rhombohedral Mg4Zn3O7 in R3m was studied in LAK (remark: doubtful: it includes the strain energy of another functional's geometry), where its total energy minus that of the R-3m configuration in which 14% of pairs are unlike equals -0.689 meV atom⁻¹.